r2SCAN meta-GGA gives orthorhombic intermetallic ErCd4 (Imma) a formation energy of -0.2 eV/atom.

r2SCAN+rVV10 gives cubic AsTe (110) (Fm-3m) a surface energy of 0.5 J/m2.

r2SCAN+rVV10 predicts that orthorhombic HgGeSe (Cmme) has a width of the hyperbolic range of photon energy of 0.14 eV, a chroma C* of 3, a lightness L* of 81.5, a redness a* of -1, a yellowness b* of -2 and a least plasma energy over polarisations of 3.66 eV.

r2SCAN+rVV10 gives orthorhombic indium aluminum arsenide (In2AlAs3) (Imm2) a formation energy of -0.4 eV/atom.